DFT results

Formula, Space group, Case, Method, Remark, Total spin magnetic moment of the cell [μB], Largest local spin magnetic moment μ_spin [μB]
rhombohedral perovskite lanthanum gallate, -, "La-site Eu (EuLa), 1/8 substitution", MGGAC, -, 6, 5.907
rhombohedral Al6BAs7, R3m, "Al-site Zn (ZnAl) (site 2 of 6), 1/24 substitution", r2SCAN+rVV10, "doubtful: the moment doesn't fit the electron count, so bands are partly filled on this k-mesh", 0.531, 0.063
Ca2BeN2, I4/mmm, "O substituting for N, 1 in 10", SCAN+rVV10, "doubtful: the moment doesn't fit the electron count, so bands are partly filled on this k-mesh", 0.629, 0.015
tetragonal silver indium telluride, I-42d, "Ag-site Fe (FeAg), 1/8 substitution", r2SCAN+rVV10, -, 3.074, 2.979